Simulation summary

| compound | system | functional | remark | net charge on O from ground-state IAO population analysis [e] |
|---|---|---|---|---|
| SiO2 on Si(111) | O atom (bonded to 2 Si at 1.60 to 1.66 Å with an angle of 150°; 3.7 Å from the defect's centre; 0.9 Å into the amorphous SiO2 from the interface) at a Si dangling bond (backed by three Si, a centre of the Pb family) (charge -1; 0.3 Å into the Si from the interface) in a stack | HSE06 | one small model of the interface | -0.90 |
| amorphous Al2O3 on amorphous InGa3Zn2O8 | O atom (bonded to 3 Al at 1.74 to 1.89 Å; 2.5 Å from the defect's centre; 5.1 Å into the amorphous Al2O3 from the interface) at an O vacancy (charge 0; 5.2 Å into the amorphous Al2O3 from the interface) in a stack | HSE06 | one small model of the interface | -0.90 |
| amorphous InGaZnO4 with an amorphous Al2O3 overlayer | O atom (bonded to 1 H at 0.99 Å, 1 Zn at 2.04 Å and 2 In at 2.22 to 2.30 Å; bonded to the added H; 2.9 Å into the amorphous InGaZnO4 from the interface) at an O vacancy with added NH (charge +2; 1.4 Å into the amorphous InGaZnO4 from the interface) in a stack | HSE06 | one small model of the interface; includes a wider rearrangement of the stack; the passivant doesn't stay bonded at the defect | -0.88 |
| SiO2 on a 4H-SiC(11-20) substrate | O atom (bonded to 2 Si at 1.65 Å with an angle of 123°; 0.6 Å into the amorphous SiO2 from the interface) in a stack | HSE06 | one small model of the interface | -0.89 |
| bixbyite-In2O3(001)/a-Al2O3 heterostructure | O atom (bonded to 4 In at 2.13 to 2.24 Å; 7.5 Å into the bixbyite In2O3 from the interface) in a stack | HSE06 | one small model of the interface | -0.82 |
| Al2O3/GaN(0001) interface | O atom (bonded to 3 Al at 1.84 to 1.90 Å; 4.2 Å from the defect's centre; 5.3 Å into the amorphous Al2O3 from the interface at the N face (000-1) of GaN) at an O vacancy (charge +2; 4.8 Å into the amorphous Al2O3 from the interface at the Ga face (0001) of GaN) in a stack | HSE06 | one small model of the interface; the glass has partly ordered; includes a wider rearrangement of the stack | -0.87 |
| m-HfO2(001)/a-SiO2 heterostructure | O atom (bonded to 3 Si at 1.82 to 1.83 Å; 5.0 Å from the defect's centre; 3.3 Å into the amorphous SiO2 from the interface) at an O vacancy (charge +2; 0.5 Å into the monoclinic HfO2 from the interface) in a stack | HSE06 | one small model of the interface; atoms move off their sites | -0.83 |
| orthorhombic Hf0.5Zr0.5O2(100)/amorphous SiO2 stack | O atom (bonded to 1 Zr at 2.08 Å and 2 Hf at 2.10 to 2.23 Å; 1.9 Å into the orthorhombic Hf0.5Zr0.5O2 from the interface) in a stack | HSE06 | one small model of the interface; the alloy is an ordered stand-in | -0.79 |
| amorphous SiO2 with an amorphous Al2O3 overlayer | O atom (bonded to 2 Si at 1.55 to 1.68 Å with an angle of 146°; 2.4 Å from the defect's centre; 6.4 Å into the amorphous SiO2 from the interface) at an O vacancy (charge +2; 5.9 Å into the amorphous SiO2 from the interface) in a stack | HSE06 | one small model of the interface | -0.86 |
| amorphous InGaZn4O7 with an amorphous HfO2 overlayer | O atom (bonded to 3 Zn at 1.91 to 2.07 Å and 1 Ga at 1.94 Å; 2.8 Å into the amorphous InGaZn4O7 from the interface) in a stack | HSE06 | one small model of the interface | -1.21 |
| amorphous Al2O3 with an amorphous HfO2 overlayer | O atom (bonded to 1 Al at 1.82 Å and 2 Hf at 2.07 to 2.17 Å; 1.6 Å from the defect's centre; 1.3 Å into the amorphous HfO2 from the interface) at an O vacancy (charge +1; spin moment 1 μB; 1.7 Å into the amorphous HfO2 from the interface) in a stack | HSE06 | one small model of the interface; includes a wider rearrangement of the stack; the carrier is trapped on other atoms nearby | -0.82 |